Q: What does PBEsol on HSE06 geometries give for a H–Hf defect pair (H_i–Hf_Al) in wurtzite AlN (P63mc) (charge +1, spin 1/2, about Cs symmetry, nucleus: Hf with 5 N at 2.03 to 2.92 Å and 1 H at 2.08 Å, part of the defect, 2.08 Å from the atom with the most spin) (remark: this charge is never the stable one)?
A: The N↑ − N↓ in the atom's Voronoi cell is 0.023 electrons.

Task: estimate the HSE06 hybrid DFT result for a Hg substitutional on Hf in monoclinic HfO2 (P21/c) (charge -1, spin 1/2, about C1 symmetry, nucleus: O with 3 Hf at 2.05 to 2.14 Å, 2.67 Å from the atom with the most spin).
Answer: atomic p spin population ρp (PAW sphere) 0.024 electrons

Task: estimate the ωB97X-D3(BJ) result for the gas-phase oxidative addition TaHCp2 + CH3OH → TaH2(CH3O)Cp2 (remark: the path may end in a higher isomer of the product).
Answer: q(Ta) (Hirshfeld, product) 0.41 e

Q: What does RPBE//rev-vdW-DF2 give for the reaction Ir(MeCp)(cod)* → Ir(MeCp)* + cod* on Ir(211) precovered with 7.7 NH per nm² (1.82 nm² cell, cod: 1,5-cyclooctadiene) (remark: DFT didn't follow the whole path; the reactant is unbound in this method, so this means little)?
A: The reaction barrier measured from the adsorbed reactant is 2.11 eV.